DFT results

* NaBr (110) (Fm-3m) on a CaSnO3 (01-12) (R-3) substrate: r2SCAN+rVV10 with HSE06 band edges valence band offset (NaBr relative to CaSnO3) 0.493 eV, conduction band offset (NaBr relative to CaSnO3) 1.03 eV
* KZnF3 (100) (Pm-3m) on a Si (100) (Fd-3m) substrate: r2SCAN+rVV10 with HSE06 band edges valence band offset (KZnF3 relative to Si) -4.25 eV, conduction band offset (KZnF3 relative to Si) 1.01 eV